Computed values

Ag21Cd3Si7BO32 (R3)
functional: r²SCAN
remark: the magnetic order is undecided
net magnetization: 0.09 Bohr magnetons per atom

orthorhombic TmNiC2 (Amm2)
functional: r²SCAN
ΔE_f: -0.47 eV per atom

hexagonal RbHf4N5 (P63mc)
functional: r²SCAN
net magnetization: 0.00 Bohr magnetons per atom

monoclinic Ca10CoCr9O38(O2) (C2)
functional: r2SCAN+U
net magnetization: 0.05 Bohr magnetons per atom

β-NaFeO2-type MgSiN2
functional: DD-RSH-CAM
computed bandgap difference (lowest direct − fundamental, DD-RSH-CAM): 0.47 eV

2Ha-TaSe2, (0001) surface plane, slab: large
functional: the study of adsorption in BEEF-vdW (on RPBE's structures)
BEEF-vdW ensemble standard deviation of the OOH adsorption energy: 0.20 eV

LaTeCl (Pnma)
functional: r2SCAN+rVV10
volume: 28.2 Å³/atom

Mo3ReSi8 (C2/m)
functional: r²SCAN
mass density: 7.30 g/cm^3
decomposition energy (negative if stable): 28 meV atom⁻¹
cohesion energy: 5.57 eV per atom
Fermi-level density of states: 0.22 per eV per atom

WRu2Os (Cmcm)
functional: r²SCAN
shear modulus: 192 GPa
Young modulus: 488 GPa

monoclinic PdCu3Zn2 (C2/m)
functional: r²SCAN
ΔE_f: -0.20 eV per atom

rhombohedral LaCeO2 (R-3m)
functional: r²SCAN
⟨γ⟩_Wulff: 0.98 J m⁻²
flatness of the Wulff polyhedron: 1.04
elongation of the equilibrium crystal shape: 1
Wulff shape sphericity Ψ: 0.90
energy of formation for a particle 5 nanometres in size: -2.940 eV per atom

alpha-B2O3, (10-11) surface plane
functional: r²SCAN
E_vac − E_VBM: 8.48 eV